Calculated properties

- CaGd4O7 [P-1]: Boltzmann equation in r²SCAN (remark: without scattering by spins) maximum-to-minimum directional phonon thermal conductivity ratio at 300 K from the r²SCAN functional 1.44, lattice thermal conductivity along the least conductive direction at 300 K (r2SCAN) 2.25 W/mK, direction-averaged lattice contribution to the thermal conductivity at 300 K from Boltzmann transport theory at the r2SCAN level 2.70 W/mK
- CaPd5 [P6/mmm]: isotropic Eliashberg theory in r²SCAN isotropic Eliashberg T_c (r2SCAN, SOC-corrected where applicable) 0.3 K
- ilmenite-type NaBiO3: r²SCAN+U, quasi-harmonic to first order orientation-averaged CLTE at 300 K calculated with r²SCAN+U 16.1 10⁻⁶/K, Grüneisen γ (r²SCAN+U, 300 K) 1.17, thermal pressure coefficient (∂P/∂T)_V at 300 K (r2SCAN+U) 2.74 MPa/K, thermal expansion coefficient along the a axis at 300 K (r2SCAN+U) 9.2 10⁻⁶/K, lattice thermal expansion coefficient (1/b)(db/dT) at 300 K from r2SCAN with a Hubbard U correction 9.2 10⁻⁶/K, r2SCAN+U CTE along c at 300 K 29.9 10⁻⁶/K
- TlNb6Te3S5 [P-6]: r²SCAN+rVV10 middle principal plasma frequency normalised by the highest 0.19, solar-weighted absorptance of a planar surface 55 %
- double perovskite Ca2AlTaO6: r2SCAN meta-GGA mass density 5.76 g/cc, ΔE vs. competing phases -31 meV atom⁻¹, energy of cohesion 6.64 eV/atom
- Ho3N2 [P-3m1]: isotropic Eliashberg theory in r²SCAN isotropic Eliashberg T_c (r2SCAN, SOC-corrected where applicable) 0.0 K
- MnNi15Ge4 [P4/mmm]: r2SCAN meta-GGA mass density 9.19 g/cc, ΔE vs. competing phases 9 meV atom⁻¹, energy of cohesion 4.65 eV/atom, Fermi-level density of states 0.56 per eV per atom
- BaSm2O4 [Pnma]: r²SCANh (remark: without LO-TO splitting) top zone-centre optical mode 575 cm⁻¹
- ScGaO3 [C2/m], temperature: 300: HSE06 hybrid DFT lattice thermal conductivity along the c axis at 300 K (BTE, HSE06) 18.99 W/mK
- CuAuTe3 [C2/c]: Meep, on r²SCAN polarization extinction ratio (PER) of the wire grid at 365 nm 22.5 dB, TM transmittance of the wire-grid polarizer at 365 nm 66 %
- YSc3S6 (30-1) surface [P2_1/m]: r²SCAN+rVV10 valence band maximum below the vacuum level 6.44 eV
- MgZnTeSe [R3m]: r²SCAN+rVV10 mean atomic volume 27.3 Å³/atom
- CO2-III: the Bethe-Salpeter equation for an X-ray absorption spectrum (on r²SCAN's bands) BSE-calculated cross-section σ at the first peak of the oxygen K-edge NEXAFS spectrum 6.18 Mb
- CdSe [P3_221]: HSE06+D3 highest zone-centre vibrational wavenumber from HSE06, excluding the LO shift 210 cm⁻¹, relative contribution of the most intense peak to the total infrared intensity at the HSE06 level 32 %, band strength A of the most intense infrared absorption with the HSE06 hybrid functional 136 km/mol per formula unit, total IR intensity per unit volume (HSE06) 9.12 km/mol per Å³
- Y3GeSe2 [Immm]: r2SCAN meta-GGA net magnetization 0.00 μ_B/atom
- CrO(PO4) [P4/n]: r²SCAN+U+rVV10 mass density 3.55 g/cc, ΔE vs. competing phases 37 meV atom⁻¹
- Ba4Ga2O7 [P2_1/c]: HSE06 hybrid DFT calculated minimum direct band gap 4.97 eV, calculated energy gap including spin-orbit interaction 4.96 eV, mass density 5.76 g/cc, ΔE vs. competing phases -29 meV atom⁻¹
- BaSr2Y2Cu2PtO10 [Cm]: Boltzmann equation in the hybrid HSE06 (remark: without scattering by spins) ratio of maximum to minimum directional lattice thermal conductivity at 300 K from the Boltzmann transport equation with HSE06 1.56, lattice thermal conductivity along the least conductive direction at 300 K (BTE, HSE06) 1.53 W/mK, HSE06-BTE ⟨κ_l⟩ at 300 K 2.06 W/mK, average lattice thermal conductivity at 300 K for a grain size of 50 nm (HSE06) 1.6 W/mK
- antiperovskite Sc3InC: r2SCAN meta-GGA r²SCAN fraction of the positive part of CTE(300 K) compensated by modes with γ_i < 0 0.00 %, direction-averaged CLTE at 300 K (full QHA with r2SCAN) 8.3 10⁻⁶/K
- CaGeSe2 [R-3m]: HSE06 hybrid DFT calculated energy band gap 1.94 eV
- Sr2CuO2Br [R-3m]: HSE06 hybrid DFT highest zone-centre vibrational wavenumber from HSE06, excluding the LO shift 636 cm⁻¹, HSE06 Raman efficiency of the most intense line above 50 cm⁻¹ 54.7 10⁻⁹ per cm and steradian, HSE06 differential Raman cross section per unit volume summed over all non-LO lines above 50 cm⁻¹ 67.9 10⁻⁹ per cm and steradian, fraction of the total integrated Raman intensity in the strongest peak (HSE06) 81 %, dominant Raman peak frequency from the HSE06 hybrid functional 306 cm⁻¹
- CaMg3O4 [Pm-3m]: HSE06 hybrid DFT calculated minimum direct band gap 5.29 eV
- InSiSe3 [P-31m]: HSE06 hybrid DFT calculated minimum direct band gap 2.05 eV
- Al2SbP [I-42d]: AMSET without the carriers' screening of phonons (r²SCAN's bands fitted to HSE06's, with spin-orbit coupling) fraction of hole scattering due to polar phonons in the pure crystal at 600 K 86 %, p-type power factor anisotropy at 600 K (AMSET, best-axis peak over worst-axis value at the same doping) 1.2, p-type PF_max (AMSET, best axis, 600 K) 35.5 μW/(cm K²), electrical conductivity σ computed with AMSET for 10¹⁹ cm⁻³ hole doping at 600 K 50 S/cm, hole drift mobility μ computed using AMSET at a carrier density of 10¹⁹ cm⁻³ and 600 K 31 cm²/(V s)
- SiSe [Pmna]: HSE06 with spin-orbit coupling where it matters, at 300 K m*_DOS,e (HSE06) 0.84 mₑ
- zircon-type HoAsO4: HSE06 hybrid DFT mean atomic volume 12.9 Å³/atom
- CaZnGe [P6_3/mmc]: r2SCAN meta-GGA phonon-limited resistivity at 300 K along the most conductive direction (r2SCAN) 53.77 micro-ohm cm
- MgNiIn4 [P4/mmm]: r²SCAN+rVV10 mean atomic volume 22.9 Å³/atom
- TaCo3Ga2 [P-3m1]: r²SCAN, from the optical spectrum free-carrier plasma energy 2.18 eV
- LiGe2N3 [Cmc2_1]: r²SCAN with the gap of HSE06, with independent particles film extinction coefficient at 532 nm 0.00, index of refraction of the film at 532 nm 2.18
- KCuHfSe3 [Cmcm], temperature: 300: HSE06 hybrid DFT HSE06 BTE lattice thermal conductivity κ_L in the best-conducting direction at 300 K 2.37 W/mK, κ_L,avg (300 K, isotopically pure, BTE, HSE06) 1.58 W/mK, four-phonon scattering rate normalized to the total rate for heat-carrying phonons at 300 K (BTE at the HSE06 level) 14.6 %, thermal-conductivity-weighted median phonon mean free path at 300 K from HSE06 BTE calculations 12.1 nm, aa component of the lattice thermal conductivity tensor at 300 K (phonon Boltzmann equation, DFT-HSE06) 2.37 W/mK, BTE-calculated LTC along the b axis at 300 K using HSE06 0.45 W/mK
- MgGeP2 [I-42d], temperature: 300: HSE06 hybrid DFT HSE06 BTE lattice thermal conductivity κ_L in the best-conducting direction at 300 K 26.36 W/mK, κ_L,avg (300 K, isotopically pure, BTE, HSE06) 25.58 W/mK, four-phonon scattering rate normalized to the total rate for heat-carrying phonons at 300 K (BTE at the HSE06 level) 6.5 %, thermal-conductivity-weighted median phonon mean free path at 300 K from HSE06 BTE calculations 203.6 nm, aa component of the lattice thermal conductivity tensor at 300 K (phonon Boltzmann equation, DFT-HSE06) 23.17 W/mK, BTE-calculated LTC along the b axis at 300 K using HSE06 23.17 W/mK